Computed values

Q: What does vdW-DF-cx give for the HfCrP (001) surface [Pnma] (7.5-Å-thick slab)?
A: The WF is 3.78 eV.